Ti2Ge (No. 194)
functional: r²SCAN
closest Ti–Ge contact distance: 2.60 Å
d_NN(Ti–Ti): 2.68 Å

HoMoC2 (Pnma)
functional: r²SCAN
closest Mo–C contact distance: 2.01 Å
closest Ho–C contact distance: 2.44 Å

Mg6Ir2Pd (P-3m1)
functional: r²SCAN
closest Mg–Pd contact distance: 2.53 Å
closest Mg–Ir contact distance: 2.65 Å

La2Mg4PtAu (No. 38)
functional: r²SCAN
closest Mg–Pt contact distance: 2.79 Å
closest Mg–Au contact distance: 2.84 Å
closest La–Pt contact distance: 2.98 Å
closest La–Au contact distance: 3.03 Å

Cs4Pa3US12 (No. 229)
functional: r2SCAN+rVV10
closest U–S contact distance: 2.62 Å
closest Pa–S contact distance: 2.63 Å
closest Cs–S contact distance: 3.72 Å

ordered Sr0.5Ca0.5Bi (No. 123)
functional: r2SCAN+rVV10
closest Ca–Bi contact distance: 3.49 Å
closest Sr–Bi contact distance: 3.49 Å

Cs3Pu2Cl7 (I4/mmm)
functional: r2SCAN+rVV10
closest Pu–Cl contact distance: 2.78 Å
closest Cs–Cl contact distance: 3.38 Å

Co3Ge7 (Im-3m)
functional: r²SCAN
closest Co–Ge contact distance: 2.45 Å

CoPO4 (No. 7)
functional: r2SCAN+U
closest P–O contact distance: 1.52 Å
closest Co–O contact distance: 1.83 Å

(VO)2(SeO3)2·5H2O (No. 15)
functional: r2SCAN+U+rVV10
closest H–O contact distance: 0.98 Å
closest V–O contact distance: 1.62 Å
closest Se–O contact distance: 1.68 Å

Sc6MgHf (No. 123)
functional: r²SCAN
closest Sc–Hf contact distance: 3.19 Å
d_NN(Sc–Sc): 3.19 Å
closest Sc–Mg contact distance: 3.26 Å

LuNiZn4 (No. 187)
functional: r²SCAN
d_NN(Zn–Zn): 2.48 Å
closest Ni–Zn contact distance: 2.52 Å
closest Lu–Ni contact distance: 2.92 Å

LaZn (Pnma)
functional: r²SCAN
d_NN(Zn–Zn): 2.46 Å
closest La–Zn contact distance: 3.00 Å

Na4BaCu3F12 (No. 204)
functional: r2SCAN+U
closest Cu–F contact distance: 1.90 Å
closest Na–F contact distance: 2.22 Å
closest Ba–F contact distance: 2.89 Å

Ba5Au (No. 123)
functional: r²SCAN
closest Ba–Au contact distance: 3.49 Å
d_NN(Ba–Ba): 3.70 Å

MgTi3V5O16 (P1)
functional: r2SCAN+U
closest V–O contact distance: 1.79 Å
closest Ti–O contact distance: 1.83 Å
closest Mg–O contact distance: 1.97 Å